Calculated properties

We ran LDA on monoclinic CaMgLuWO6 in Cm, #8 and found that its D(E) averaged from about 0.2 eV below to about 0.2 eV above E_F is 0.492 states/eV per atom.
We ran r²SCAN on triclinic AgZn2I5 in P1, #1 (at 3 GPa) and found that its calculated lowest direct band-gap energy E_dir is 2.678 eV.
When LiZn2GaS4 in I-42m is calculated with PBEsol, the bulk modulus is 62 GPa.
When tetragonal Ti4NbCo in P4/mmm, #123 (+6.75% shear strain between [001] and [100]) is calculated with mBEEF, the magnetic moment is 0.1 μB/atom.